r²SCAN predicts that an O atom (bonded to 3 In and 1 Zn; 3.34 Å from the defect) at interstitial H (charge +1; as a hydroxyl; nearest metals Zn at 2.4 Å, In at 2.7 Å, In at 2.7 Å, Zn at 2.8 Å and In at 2.9 Å) in In-Zn-O in the amorphous phase (In:Zn at. ratio 2:1) (remark: not checked against measurements; a learned potential made the glass; includes a lasting rearrangement of the glass; without the cell's charged background, about 0.2 eV higher per unit of positive charge; with the core hole its sign may differ) has a ΔE_B(O 1s, initial state) with respect to the pristine-film O average of -0.32 eV and an initial-state O 1s core-level binding energy shift relative to the same atom in the defect-free structure of -0.12 eV.

r²SCAN gives an O atom (bonded to 4 In; 3.99 Å from the defect) at interstitial H (charge +1; as a hydroxyl; nearest metals Ga at 2.4 Å, In at 2.6 Å, In at 2.6 Å, Zn at 2.7 Å and In at 2.8 Å) in a-InGaZnO (In:Ga:Zn = 3:1:2) (remark: not checked against measurements; a learned potential made the glass; without the cell's charged background, about 0.2 eV higher per unit of positive charge; with the core hole its sign may differ) a ΔE_B(O 1s, initial state) with respect to the pristine-film O average of -0.32 eV and an initial-state O 1s core-level binding energy shift relative to the same atom in the defect-free structure of 0.03 eV.

r²SCAN gives an O atom (bonded to 2 In and 2 Ga; 2.88 Å from the defect) at interstitial H (charge -1; as a hydroxyl; nearest metals In at 2.6 Å, Zn at 2.6 Å, Ga at 2.7 Å, In at 2.7 Å and In at 2.7 Å) in InGaZnO4 with an amorphous structure (remark: not checked against measurements; a learned potential made the glass; metals trap two of the electrons, and in HSE06 such forms are almost never as stable as charge +1; without the cell's charged background, about 0.2 eV higher per unit of positive charge; with the core hole its sign may differ) a ΔE_B(O 1s, initial state) with respect to the pristine-film O average of -0.41 eV and an initial-state O 1s core-level binding energy shift relative to the same atom in the defect-free structure of -0.05 eV.

r²SCAN gives an O atom (bonded to 1 In and 2 Ga; 2.45 Å from the defect) at an O vacancy holding one H (charge +1; as H on metal; the missing O was bonded to 2 In and 1 Ga; nearest metals Ga at 1.8 Å, In at 2.1 Å, In at 2.2 Å, Ga at 3.1 Å and Ga at 3.2 Å) in a-InGaZnO (In:Ga:Zn = 1:3:2) (remark: not checked against measurements; a learned potential made the glass; without the cell's charged background, about 0.2 eV higher per unit of positive charge; with the core hole its sign may differ) a ΔE_B(O 1s, initial state) with respect to the pristine-film O average of 0.55 eV and an initial-state O 1s core-level binding energy shift relative to the same atom in the defect-free structure of 0.50 eV.

r²SCAN predicts that an O atom (bonded to 1 In and 3 Zn; 3.82 Å from the defect) at an O vacancy (charge 0; the missing O was bonded to 1 In and 3 Zn; nearest metals Zn at 1.4 Å, Zn at 1.8 Å, In at 2.0 Å, Zn at 2.5 Å and Zn at 3.1 Å) in amorphous In-Zn oxide (In:Zn = 1:3) (remark: not checked against measurements; a learned potential made the glass; the structure isn't a minimum in HSE06; with the core hole its sign may differ) has a ΔE_B(O 1s, initial state) with respect to the pristine-film O average of -0.17 eV and an initial-state O 1s core-level binding energy shift relative to the same atom in the defect-free structure of -0.16 eV.

r²SCAN gives an O atom (bonded to 2 Ga and 1 Zn; 3.39 Å from the defect) at an O vacancy (charge 0; the missing O was bonded to 4 Zn; nearest metals Zn at 1.5 Å, Zn at 1.5 Å, Zn at 1.8 Å, Ga at 2.9 Å and Zn at 3.0 Å) in Ga-Zn-O in the amorphous phase (Ga:Zn at. ratio 1:2) (remark: not checked against measurements; a learned potential made the glass; with the core hole its sign may differ) a ΔE_B(O 1s, initial state) with respect to the pristine-film O average of -0.12 eV and an initial-state O 1s core-level binding energy shift relative to the same atom in the defect-free structure of 0.11 eV.

r²SCAN predicts that an O atom (bonded to 2 In and 2 Zn; 3.31 Å from the defect) at an O vacancy (charge +2; the missing O was bonded to 1 In and 3 Zn; nearest metals Zn at 2.0 Å, Zn at 2.2 Å, Zn at 2.5 Å, In at 2.6 Å and Zn at 3.4 Å) in In-Zn-O in the amorphous phase (In:Zn at. ratio 1:1) (remark: not checked against measurements; a learned potential made the glass; without the cell's charged background, about 0.2 eV higher per unit of positive charge; with the core hole its sign may differ) has a ΔE_B(O 1s, initial state) with respect to the pristine-film O average of -0.01 eV and an initial-state O 1s core-level binding energy shift relative to the same atom in the defect-free structure of -0.16 eV.

r²SCAN predicts that an O atom (bonded to 3 In and 1 Ga; 3.37 Å from the defect) at an O vacancy holding one H (charge -1; as H on metal; the missing O was bonded to 3 In and 1 Zn; nearest metals In at 1.7 Å, In at 2.0 Å, In at 2.3 Å, In at 3.5 Å and In at 3.9 Å) in a-InGaZnO (In:Ga:Zn = 10:1:1) (remark: not checked against measurements; a learned potential made the glass; it may ionize in a larger cell; metals trap two of the electrons, and in HSE06 such forms are almost never as stable as charge +1; without the cell's charged background, about 0.2 eV higher per unit of positive charge; with the core hole its sign may differ) has a ΔE_B(O 1s, initial state) with respect to the pristine-film O average of 0.34 eV and an initial-state O 1s core-level binding energy shift relative to the same atom in the defect-free structure of 0.03 eV.

r²SCAN predicts that an O atom (bonded to 2 In, 1 Ga and 1 Zn; 3.90 Å from the defect) at interstitial H (charge -1; as a hydroxyl; nearest metals Zn at 2.5 Å, Ga at 2.5 Å, Zn at 2.5 Å, In at 2.6 Å and In at 2.8 Å) in a-InGaZnO (In:Ga:Zn = 3:1:1) (remark: not checked against measurements; a learned potential made the glass; it may ionize in a larger cell; metals trap two of the electrons, and in HSE06 such forms are almost never as stable as charge +1; includes a lasting rearrangement of the glass; without the cell's charged background, about 0.2 eV higher per unit of positive charge; with the core hole its sign may differ) has a ΔE_B(O 1s, initial state) with respect to the pristine-film O average of 0.36 eV and an initial-state O 1s core-level binding energy shift relative to the same atom in the defect-free structure of -0.15 eV.

r²SCAN gives an O atom (bonded to 3 Ga; 2.44 Å from the defect) at an O vacancy holding one H (charge +1; as H on metal; the missing O was bonded to 3 Ga; nearest metals Ga at 2.0 Å, Ga at 2.2 Å, Ga at 2.7 Å, Ga at 3.0 Å and Ga at 3.3 Å) in In-Ga-O in the amorphous phase (In:Ga at. ratio 1:5) (remark: not checked against measurements; a learned potential made the glass; includes a lasting rearrangement of the glass; without the cell's charged background, about 0.2 eV higher per unit of positive charge; with the core hole its sign may differ) a ΔE_B(O 1s, initial state) with respect to the pristine-film O average of 0.32 eV and an initial-state O 1s core-level binding energy shift relative to the same atom in the defect-free structure of 0.13 eV.

r²SCAN predicts that an O atom (bonded to 2 In and 2 Zn; 2.90 Å from the defect) at an O vacancy (charge +2; the missing O was bonded to 2 In and 1 Zn; nearest metals In at 2.3 Å, In at 2.4 Å, Zn at 2.8 Å, In at 2.8 Å and In at 3.1 Å) in a-InGaZnO (In:Ga:Zn = 2:1:2) (remark: not checked against measurements; a learned potential made the glass; without the cell's charged background, about 0.2 eV higher per unit of positive charge; with the core hole its sign may differ) has a ΔE_B(O 1s, initial state) with respect to the pristine-film O average of 0.41 eV and an initial-state O 1s core-level binding energy shift relative to the same atom in the defect-free structure of 0.65 eV.

r²SCAN gives an O atom (bonded to 3 In and 1 Zn; 3.21 Å from the defect) at an O vacancy holding one H (charge +1; as H on metal; the missing O was bonded to 1 In, 1 Ga and 2 Zn; nearest metals Zn at 1.9 Å, In at 2.0 Å, Ga at 2.9 Å, Zn at 3.5 Å and Zn at 3.6 Å) in a-InGaZnO (In:Ga:Zn = 5:1:6) (remark: not checked against measurements; a learned potential made the glass; includes a lasting rearrangement of the glass; without the cell's charged background, about 0.2 eV higher per unit of positive charge; with the core hole its sign may differ) a ΔE_B(O 1s, initial state) with respect to the pristine-film O average of 0.24 eV and an initial-state O 1s core-level binding energy shift relative to the same atom in the defect-free structure of 0.12 eV.

r²SCAN gives an O atom (bonded to 1 Ga and 3 Zn; 3.29 Å from the defect) at an O vacancy holding one H (charge +1; as H on metal; the missing O was bonded to 1 Ga and 3 Zn; nearest metals Zn at 1.7 Å, Zn at 1.9 Å, Zn at 2.2 Å, Ga at 2.9 Å and Zn at 2.9 Å) in amorphous In-Ga-Zn oxide (In:Ga:Zn = 1:3:6) (remark: not checked against measurements; a learned potential made the glass; without the cell's charged background, about 0.2 eV higher per unit of positive charge; with the core hole its sign may differ) a ΔE_B(O 1s, initial state) with respect to the pristine-film O average of 0.29 eV and an initial-state O 1s core-level binding energy shift relative to the same atom in the defect-free structure of 0.15 eV.

r²SCAN predicts that an O atom (bonded to 4 In; 3.07 Å from the defect) at an O vacancy (charge +2; the missing O was bonded to 2 In and 1 Zn; nearest metals In at 1.9 Å, Zn at 2.0 Å, In at 2.2 Å, In at 3.0 Å and In at 3.2 Å) in In-Zn-O in the amorphous phase (In:Zn at. ratio 5:1) (remark: not checked against measurements; a learned potential made the glass; the structure isn't a minimum in HSE06; without the cell's charged background, about 0.2 eV higher per unit of positive charge; with the core hole its sign may differ) has a ΔE_B(O 1s, initial state) with respect to the pristine-film O average of 0.14 eV and an initial-state O 1s core-level binding energy shift relative to the same atom in the defect-free structure of -0.09 eV.

r²SCAN predicts that an O atom (bonded to 2 Ga and 1 Zn; 3.68 Å from the defect) at an O vacancy holding one H (charge +1; as H on metal; the missing O was bonded to 2 Ga and 1 Zn; nearest metals Ga at 1.8 Å, Zn at 2.0 Å, Ga at 2.5 Å, Zn at 3.1 Å and Ga at 3.3 Å) in Ga-Zn-O in the amorphous phase (Ga:Zn at. ratio 2:1) (remark: not checked against measurements; a learned potential made the glass; without the cell's charged background, about 0.2 eV higher per unit of positive charge; with the core hole its sign may differ) has a ΔE_B(O 1s, initial state) with respect to the pristine-film O average of 0.19 eV and an initial-state O 1s core-level binding energy shift relative to the same atom in the defect-free structure of -0.11 eV.

r²SCAN gives an O atom (bonded to 4 Zn; 3.41 Å from the defect) at an O vacancy (charge 0; the missing O was bonded to 4 Zn; nearest metals Zn at 1.5 Å, Zn at 1.8 Å, Zn at 1.9 Å, Zn at 2.8 Å and Zn at 3.3 Å) in amorphous In-Ga-Zn oxide (In:Ga:Zn = 1:1:4) (remark: not checked against measurements; a learned potential made the glass; with the core hole its sign may differ) a ΔE_B(O 1s, initial state) with respect to the pristine-film O average of -0.06 eV and an initial-state O 1s core-level binding energy shift relative to the same atom in the defect-free structure of 0.24 eV.

r²SCAN gives an O atom (of a hydroxyl; neighbours Ga at 1.89 Å (which has 4 O), Ga at 2.00 Å (5 O); H at 0.973 Å; 0.97 Å from the defect) at an O vacancy holding two H (charge +2; as one H on metal and a hydroxyl; the missing O was bonded to 4 Ga; nearest metals Ga at 1.8 Å, Ga at 2.0 Å, Ga at 2.2 Å, Ga at 2.2 Å and Ga at 3.3 Å) in In-Ga-O in the amorphous phase (In:Ga at. ratio 1:2) (remark: not checked against measurements; a learned potential made the glass; without the cell's charged background, about 0.2 eV higher per unit of positive charge; with the core hole its sign may differ) a ΔE_B(O 1s, initial state) with respect to the pristine-film O average of 1.10 eV and an initial-state O 1s core-level binding energy shift relative to the same atom in the defect-free structure of 1.42 eV.

r²SCAN predicts that an O atom (bonded to 1 In and 2 Ga; 2.80 Å from the defect) at an O vacancy holding one H (charge +1; as H on metal; the missing O was bonded to 1 In and 2 Ga; nearest metals Ga at 1.7 Å, In at 2.2 Å, Ga at 2.4 Å, Ga at 2.7 Å and Ga at 3.5 Å) in In-Ga-O in the amorphous phase (In:Ga at. ratio 3:1) (remark: not checked against measurements; a learned potential made the glass; without the cell's charged background, about 0.2 eV higher per unit of positive charge; with the core hole its sign may differ) has a ΔE_B(O 1s, initial state) with respect to the pristine-film O average of 0.36 eV and an initial-state O 1s core-level binding energy shift relative to the same atom in the defect-free structure of 0.24 eV.

r²SCAN predicts that an O atom (bonded to 1 In, 1 Ga and 1 Zn; 3.25 Å from the defect) at an O vacancy (charge +2; the missing O was bonded to 1 In, 1 Ga and 2 Zn; nearest metals Zn at 2.4 Å, In at 2.5 Å, Zn at 2.7 Å, Zn at 2.9 Å and Ga at 3.0 Å) in a-InGaZnO (In:Ga:Zn = 1:1:2) (remark: not checked against measurements; a learned potential made the glass; includes a lasting rearrangement of the glass; without the cell's charged background, about 0.2 eV higher per unit of positive charge; with the core hole its sign may differ) has a ΔE_B(O 1s, initial state) with respect to the pristine-film O average of -0.14 eV and an initial-state O 1s core-level binding energy shift relative to the same atom in the defect-free structure of 0.07 eV.

PBEsol on HSE06 geometries predicts that the model's only O atom bonded to two Si and one Hf in the amorphous SiO2 on the channel's lower face in a stack of HfO2/SiO2 on Si(001) (model 2) (remark: atoms' shifts narrowly missed their lab check; one small model of the interface; includes this model's interface dipole) has an initial-state O 1s binding-energy shift (relative to the mean line inside the amorphous SiO2 on the channel's upper face) of 0.79 eV.

r²SCAN gives an O atom (bonded to 2 In and 1 Ga; 3.29 Å from the defect) at an O vacancy holding one H (charge -1; as H on metal; the missing O was bonded to 3 In and 1 Ga; nearest metals In at 1.8 Å, In at 2.4 Å, Ga at 2.6 Å, In at 3.5 Å and In at 3.6 Å) in a-InGaZnO (In:Ga:Zn = 2:1:1) (remark: not checked against measurements; a learned potential made the glass; it may ionize in a larger cell; metals trap two of the electrons, and in HSE06 such forms are almost never as stable as charge +1; includes a lasting rearrangement of the glass; without the cell's charged background, about 0.2 eV higher per unit of positive charge; with the core hole its sign may differ) a ΔE_B(O 1s, initial state) with respect to the pristine-film O average of -0.45 eV and an initial-state O 1s core-level binding energy shift relative to the same atom in the defect-free structure of -0.29 eV.

r²SCAN gives an O atom (bonded to 1 In and 2 Ga; to 2 In and 2 Ga without the defect; 3.77 Å from the defect) at interstitial H (charge +1; as a hydroxyl; nearest metals In at 2.4 Å, In at 2.6 Å, In at 2.7 Å, In at 2.7 Å and Ga at 2.9 Å) in In-Ga-O in the amorphous phase (In:Ga at. ratio 2:1) (remark: not checked against measurements; a learned potential made the glass; without the cell's charged background, about 0.2 eV higher per unit of positive charge; with the core hole its sign may differ) a ΔE_B(O 1s, initial state) with respect to the pristine-film O average of -0.37 eV and an initial-state O 1s core-level binding energy shift relative to the same atom in the defect-free structure of 0.13 eV.

r²SCAN predicts that an O atom (bonded to 1 Ga and 3 Zn; 2.80 Å from the defect) at interstitial H (charge -1; as a hydroxyl; nearest metals Zn at 2.3 Å, Zn at 2.4 Å, Ga at 2.5 Å, Zn at 2.5 Å and Zn at 2.6 Å) in amorphous Ga-Zn oxide (Ga:Zn = 1:5) (remark: not checked against measurements; a learned potential made the glass; it may ionize in a larger cell; metals trap two of the electrons, and in HSE06 such forms are almost never as stable as charge +1; includes a lasting rearrangement of the glass; without the cell's charged background, about 0.2 eV higher per unit of positive charge; with the core hole its sign may differ) has a ΔE_B(O 1s, initial state) with respect to the pristine-film O average of 0.66 eV and an initial-state O 1s core-level binding energy shift relative to the same atom in the defect-free structure of 0.11 eV.

r²SCAN predicts that an O atom (bonded to 2 In, 1 Ga and 1 Zn; 2.70 Å from the defect) at an O vacancy holding two H (charge +2; as one H on metal and a hydroxyl; the missing O was bonded to 2 In and 1 Zn; nearest metals In at 1.9 Å, Zn at 2.3 Å, In at 2.6 Å, Ga at 2.9 Å and Ga at 3.3 Å) in a-InGaZnO (In:Ga:Zn = 3:2:1) (remark: not checked against measurements; a learned potential made the glass; without the cell's charged background, about 0.2 eV higher per unit of positive charge; with the core hole its sign may differ) has a ΔE_B(O 1s, initial state) with respect to the pristine-film O average of -0.01 eV and an initial-state O 1s core-level binding energy shift relative to the same atom in the defect-free structure of 0.38 eV.